Calculations on Sc4PdZn2In in R-3m with r²SCAN yield a cell volume per atom of 19.3 Å³/atom. Calculations on SrCaZn<sub>2</sub>As<sub>3</sub> in #12 with r²SCAN yield a cell volume per atom of 22.8 Å³/atom. Calculations on OsBe<sub>3</sub> in #139 with r²SCAN yield a cell volume per atom of 9.5 Å³/atom. With r2SCAN+rVV10, we obtain for Ba<sub>3</sub>GdLuS<sub>6</sub> in #167 a cell volume per atom of 27.1 Å³/atom. Calculations on Fe2Si3 in Pbcn with r²SCAN yield a cell volume per atom of 11.7 Å³/atom. With r2SCAN+rVV10, we obtain for Mg₆IrBi₂ in Immm, orthorhombic a cell volume per atom of 25.0 Å³/atom. With r2SCAN+U, we obtain for Mg<sub>2</sub>Mn<sub>3</sub>O<sub>7</sub> in #2 a cell volume per atom of 10.6 Å³/atom. With r2SCAN+rVV10, we obtain for AuSb<sub>3</sub>Se<sub>3</sub> in #11 a cell volume per atom of 26.1 Å³/atom. With r²SCAN, we obtain for V<sub>2</sub>Ir<sub>9</sub>Zn in #123 a cell volume per atom of 13.9 Å³/atom. With r²SCAN, we obtain for Rb<sub>2</sub>Pt<sub>3</sub>PuO<sub>12</sub> in #166 a cell volume per atom of 15.0 Å³/atom. Calculations on CeAl<sub>2</sub>PuO<sub>6</sub> in #5 with r2SCAN+U yield a cell volume per atom of 10.7 Å³/atom. With r2SCAN+rVV10, we obtain for Sn<sub>6</sub>Te<sub>3</sub>Se<sub>2</sub>S in #12 a cell volume per atom of 28.7 Å³/atom. With r2SCAN+U, we obtain for RaMn(SO<sub>4</sub>)<sub>2</sub> in #12 a cell volume per atom of 15.2 Å³/atom. With r2SCAN+rVV10, we obtain for K<sub>2</sub>MgI<sub>4</sub> in #11 a cell volume per atom of 41.5 Å³/atom. With r²SCAN, we obtain for Ca6AgIn in I4/mmm a cell volume per atom of 34.9 Å³/atom. With r²SCAN, we obtain for Li<sub>6</sub>NiH<sub>8</sub> in #225 a cell volume per atom of 8.1 Å³/atom. Calculations on Ca3CoIn3Sn2 in P-62m with r²SCAN yield a cell volume per atom of 24.7 Å³/atom. Calculations on Rb₂Nd₂US₆ in C2/m, monoclinic with r2SCAN+rVV10 yield a cell volume per atom of 31.1 Å³/atom. With r²SCAN, we obtain for Sc<sub>2</sub>NiIn<sub>2</sub>Sn<sub>4</sub> in #65 a cell volume per atom of 22.2 Å³/atom. Calculations on Sc<sub>2</sub>Mg<sub>3</sub>In in #69 with r²SCAN yield a cell volume per atom of 22.8 Å³/atom. With r²SCAN, we obtain for Al(TeO3)F in P21/c a cell volume per atom of 12.2 Å³/atom. Calculations on LaYRhGe in #38 with r²SCAN yield a cell volume per atom of 24.0 Å³/atom. With r²SCAN, we obtain for Sc3Zn4Ge4 in C2/m a cell volume per atom of 17.4 Å³/atom. With r2SCAN+rVV10, we obtain for Tl4GeSiSe6 in P1 a cell volume per atom of 28.8 Å³/atom.